First-principles data

When a neutral vacancy on the Sn sublattice in SnSiO₄ [No. 65] (24-atom supercell at +1% (001) epitaxial strain, {001} in tetragonal indexing) is calculated with RPBE (remark: doubtful: the moment doesn't fit the electron count, so bands are partly filled on this k-mesh), the total spin magnetic moment of the cell is 1.589 μ_B and the max. atomic spin moment ms is 0.256 μ_B.